{"formula": "Ba2GeAs2", "sg": "P2_1/c, no. 14", "case": "In_Ge, 1/8 substitution", "xc": "DD-PBE0", "calculated energy separation between the highest filled and lowest empty states [eV]": 0.388, "net spin magnetization integrated over the cell [μ_B]": 1, "max. atomic spin moment ms [μ_B]": 0.082}
{"formula": "Li4Tl2ICl5", "sg": "I-42m, no. 121", "xc": "MACE-MPA-0 (machine-learned potential)", "heat of formation [eV atom⁻¹]": -1.53}
{"formula": "HfTiV2N4", "sg": "R3m, no. 160", "xc": "MGGAC", "calculated bandgap [eV]": 0.00}
{"formula": "La2Rh3Zn", "sg": "R-3m", "case": "neutral La-on-Rh antisite, 24-atom cell, from the pure elements", "xc": "PET-MAD-S 1.6 (machine-learned potential)", "formation energy [eV]": 2.61}
{"formula": "Y3PtAl3Ge2", "sg": "P-62m, no. 189", "case": "(10-10) surface plane, 12.0 Å thick", "xc": "PBEsol", "density of electronic states g(E) within roughly 0.2 eV on either side of the Fermi level [states/eV per atom]": 0.272}
{"formula": "ZrAsS", "sg": "C2/m, no. 12", "case": "V_S^×, 30 atoms per supercell, pure elements as reference", "xc": "r2SCAN+SOC", "remark": "doubtful: it includes the strain energy of another functional's geometry", "formation energy [eV]": 3.20}
{"formula": "Ba3CrN3", "sg": "P6_3/m, no. 176", "case": "(0001) surface plane, 8.1 Å thick", "xc": "WC", "remark": "doubtful: it includes the strain energy of another functional's geometry", "surface energy γ [J/m²]": 0.73}
{"formula": "Pd5PtB4", "sg": "C2", "xc": "r2SCAN", "V/N [Å^3/atom]": 12.1}
{"formula": "MoVS3Se", "sg": "P1, no. 1", "case": "Nb_Mo (next to 4 S and 2 Se), 1/4 substitution", "xc": "r2SCAN", "remark": "doubtful: it includes the strain energy of another functional's geometry", "substitution energy [eV]": -0.77}
{"formula": "TaMoS4", "sg": "Pmma, no. 51", "case": "sheet, number of layers: 3", "xc": "r2SCAN+D3(BJ)", "mean nearest-neighbour distance [Å]": 2.423, "thickness d from the bottommost to the topmost atom [Å]": 15.33, "average layer spacing d_avg [Å]": 6.108}
{"formula": "TaVSi", "sg": "P4/nmm, no. 129", "xc": "PET-OMat-S (machine-learned potential)", "V/N [Å^3/atom]": 14.7}
{"formula": "ZrTiSi", "case": "(001) film, about 7 Å thick, orientation given in the ordered crystal's axes, with vanadium in place of the outermost zirconium", "xc": "PBEsol", "work function Φ [eV]": 4.38}